DFT results

We ran rev-vdW-DF2//r²SCAN+rVV10 on the etch step (*O)SiF3 + Cl(g) → *O• + SiClF3(g) (Cl• breaking the last Si-O back bond, from the Si side; once the site has reacted with 1 HF) on α-quartz SiO2(0001) surface with a coverage of 9.7 F per nm² (surface area of 1.44 nm² per cell) (remark: r2SCAN+rVV10 missed its lab check on barriers; semilocal DFT tends to lower or remove radicals' barriers; without the halogen atom's spin-orbit coupling) and found that its transition-state energy (relative to the separated reactants) is 0.98 eV.